{"compound": "Al2BN3", "space_group": "Amm2", "method": "rVV10", "mean interatomic distance between aluminum and its 3 nearest neighbouring atoms [Å]": 1.814}
{"compound": "Ga2In5AlN6As2", "space_group": "Imm2, no. 44", "method": "PBEsol", "mean interatomic distance between aluminum and its 3 nearest neighbouring atoms [Å]": 2.031}
{"compound": "Ni2Al3In3", "space_group": "P2/m", "method": "PBE", "mean interatomic distance between aluminum and its 3 nearest neighbouring atoms [Å]": 2.643, "mean interatomic distance between indium and its 3 nearest neighbouring atoms [Å]": 2.770}
{"compound": "Ga2InAl5N6As2", "space_group": "Imm2, no. 44", "method": "PBEsol", "mean interatomic distance between aluminum and its 3 nearest neighbouring atoms [Å]": 1.960}